DFT (r2SCAN) predicts that hexagonal Laves phase LuOs$_2$ has a DOS at E$_F$ with SOC of 0.95 per eV per atom and a cohesive energy E$_c$ including the spin-orbit interaction of 7.03 eV per atom. DFT (r2SCAN) predicts that AlZr4N2S (P-6m2) has a mean atoms-in-molecules (AIM) charge on Al of -0.98 e, a mean atoms-in-molecules (AIM) charge on Zr of 1.60 e, a mean atoms-in-molecules (AIM) charge on N of -1.98 e and a mean atoms-in-molecules (AIM) charge on S of -1.47 e. DFT (r2SCAN) predicts that Mg3ZnAl (C2/m) has a ratio of absorption cross-section to particle volume for a small sphere suspended in water at wavelengths of 400 to 700 nm of 6.0 μm²/μm³ and a ratio of absorption cross-section to particle volume for a small sphere suspended in water at wavelengths of 700 to 1350 nm of 2.5 μm²/μm³. DFT (r2SCAN) predicts that tetragonal ScMg$_4$Pd$_{15}$ (P4/mmm) has a worst-axis resistivity scaling figure of merit ρ$_0$ × λ of 12.5 ×10⁻¹⁶ Ω m².